Computed values

formula, space group, system, theory, computed band gap [eV], lab value
BeSe₂, Pa-3, -, ωB97X, 6.45, -
chalcopyrite ZnSiAs2, I-42d, at 1.5 GPa, evGW0@PBEsol, 1.41, "ZnSiAs2 (chalcopyrite, I-42d) at ambient pressure: band gap 1.74 eV (300 K)"
SrMg2InZn, I4mm, on the lattice of SrMg2InSn, DFT (LDA), 0.00, -
Hf₂PtS₅Se, P3m1, -, HSE06+D3(BJ), 0.96, -
zinc silicon nitride (ZnSiN₂), I-42d, -, QSGW, 5.42, -
Li₄CuNBrCl, Imm2, ε_biax = -0.5% in the (010) plane, GW (G0W0 from r²SCAN), 2.08, -
Ba2Ni3, P-3m1, -, LAK, 0.00, -
ordered In₀.₂₅Ga₀.₂₅Al₀.₅N, I-4, ε_biax = +3% in the (001) plane, vdW-DF-cx, 1.99, -